{"compound": "Zr2Br3Cl3", "space_group": "P-62m", "method": "HSE06 hybrid DFT", "calculated least direct gap [eV]": 1.09, "calculated band gap with spin-orbit coupling [eV]": 1.02}